First-principles data

the HgZn2S3(11-20) surface (P3m1) (3.9 Å thick) was studied in DFT-HSE06, where its specific surface energy equals 0.24 J m-2. the YScZnIn(110) surface (F-43m) (5.0 Å thick) was studied in MS1 (remark: doubtful: it includes the strain energy of another functional's geometry), where its specific surface energy equals 1.10 J m-2. the V6Mo(100) surface (C2/m) (4.4 Å thick) was studied in DFT (LDA) (remark: doubtful: it includes the strain energy of another functional's geometry), where its specific surface energy equals 3.12 J m-2. the Cd5SSeTe3(010) surface (Cm) (6.7 Å thick) was studied in r²SCAN+SOC (remark: doubtful: it includes the strain energy of another functional's geometry), where its specific surface energy equals 0.32 J m-2.